Within r2SCAN+rVV10 with independent particles and HSE06's gap, monoclinic KSi2P3 (space group C2/c, No. 15) is found to have an ε∞ (IPA) of 7.63, a spread in the absorption edge across light polarizations of 0.05 eV, a theoretical maximum solar cell efficiency for a film 500 nm thick of 10.6 % and an abs. coeff. (589 nm) of 0.12 per μm. Ca2P2S6 (space group P21/c) was studied in r2SCAN with independent particles and HSE06's gap, where its ε∞ (IPA) equals 5.17, its Vd equals 20.1, its spread in the absorption edge across light polarizations equals 0.14 eV and its abs. coeff. (589 nm) equals 0.00 per μm.